DFT results

| Formula | Symmetry | Case | measured | Functional | Remark | Result |
|---|---|---|---|---|---|---|
| NbO2 | C2/m | (001) surface, 18.9 Å film | - | r²SCAN | - | WF 2.49 eV |
| fcc Ni | - | neutral interstitial O atom, 27-atom cell | - | GGA-PBE | - | average DOS within approximately ±0.4 eV of the Fermi level 1.507 states/eV per atom; near-EF spin polarization -68.59 %; total spin magnetic moment of the cell 17.7 μ_B; largest local magnetic moment (spin contribution) 0.694 μ_B |
| tetragonal TiPbO3 | - | neutral Ti vacancy, 30-atom cell, from the pure elements | - | GGA-PBE | doubtful: it includes the strain energy of another functional's geometry | formation energy 13.67 eV |
| ScPb2BiO6 (scandium lead bismuth oxide) | Amm2 | - | - | SevenNet-0 (machine-learned potential) | - | average volume per atom 15.4 Å³ per atom |
| intermetallic Co3Ir | Pm-3m | - | - | GGA-PBE | - | average volume per atom 11.9 Å³ per atom |
| intermetallic FePd | R-3m | Co-on-Fe substitution, 1 in 16 | - | GGA-PBE | - | lattice constant a 2.714 Å; unit-cell edge length c 13.04 Å; average distance from the impurity site to the 12 nearest atoms 2.685 Å; volume change per atom -0.230 % |
| Mg2Sb3 (magnesium antimonide) | P-3m1 | (11-20) surface, 9.6 Å film | - | r²SCAN | doubtful: it includes the strain energy of another functional's geometry | specific surface energy 0.37 J/m² |
| Sn3ZnO4 (tin zinc oxide) | Pmm2 | neutral Zn on the Sn site (site 2 of 2), 32-atom cell, from the pure elements | - | r2SCAN+D3(BJ)-ATM | doubtful: it includes the strain energy of another functional's geometry | formation energy 0.50 eV |
| BaAgAs | P63/mmc | - | - | r²SCAN | - | heat of formation -0.95 eV atom⁻¹ |
| GeSi3O8 | C2 | neutral Si interstitial, 24-atom cell, from the pure elements | - | GGA-PBEsol | - | formation energy 1.81 eV |
| NbS (niobium sulfide) | P-6m2 | Ta-on-Nb substitution, 5.56% Ta | - | GGA-PBEsol | - | average DOS within approximately ±0.4 eV of the Fermi level 0.582 states/eV per atom |
| MgZnO2 (magnesium zinc oxide) | P3m1 | (11-20) surface, 6.6 Å film | - | HSE06@PBE | - | ionisation energy 7.30 eV |
| GaF3 (gallium fluoride) | R-3c | neutral interstitial Cu atom, 32-atom cell, F-rich | - | SevenNet-0 (machine-learned potential) | - | formation energy 2.65 eV |
| MoWTe4 (molybdenum tungsten telluride) | C2/m | freestanding sheet, 2 layers | - | PBE0@PBE | - | E_vac − E_CBM 3.14 eV |
| InGaSe2 (indium gallium selenide) | P-3m1 | freestanding sheet, 3 layers | - | PBE+D3(BJ) | doubtful | ionisation energy 5.37 eV |
| GaAlP2 (gallium aluminum phosphide) | Pm | - | - | GGA-PBEsol | - | average volume per atom 20.3 Å³ per atom |
| WMo3S8 (tungsten molybdenum sulfide) | P-6m2 | O-on-S substitution (site 1 of 4), 1 in 24 | - | r2SCAN+rVV10 | - | theoretical widest gap in the density of states around EF 0.922 eV; theoretical gap between the highest occupied and lowest unoccupied levels 0.922 eV |
| B1 SrS | - | - | bulk modulus = 58 GPa | PET-OMAD-S+D3(BJ) (machine-learned potential) | - | B0 57 GPa |
| BaPbZr2O6 (barium lead zirconium oxide) | Amm2 | neutral O vacancy (3-fold site), 30-atom cell, from the pure elements | - | MACE-MPA-0 (machine-learned potential) | - | formation energy 5.11 eV |
| TiNbSi4 | P21/m | - | - | GGA-PBEsol | - | average DOS within approximately ±0.4 eV of the Fermi level 0.402 states/eV per atom |
| HfWS2Te2 | P-6m2 | Bi-on-Te substitution, 1 in 8 | - | PBE+D3(BJ) | - | substitution energy E_sub 1.32 eV |
| LaYAl2O6 (lanthanum yttrium aluminum oxide) | R32 | Ba-on-La substitution, 1 in 4 | - | GGA-PBE | - | lattice constant a 5.383 Å; unit-cell edge length c 13.06 Å; average distance from the impurity site to the 3 nearest atoms 2.561 Å; volume change per atom 1.243 % |
| Y3InP4 (yttrium indium phosphide) | Pm-3m | - | - | GGA-PBEsol | - | average DOS within approximately ±0.4 eV of the Fermi level 0.232 states/eV per atom |
| KMgAs (potassium magnesium arsenide) | P63mc | Sb-on-Mg substitution, 1 in 8 | - | GGA-PBEsol | doubtful: the moment doesn't fit the electron count, so bands are partly filled on this k-mesh | total spin magnetic moment of the cell 0.666 μ_B; largest local magnetic moment (spin contribution) 0.110 μ_B |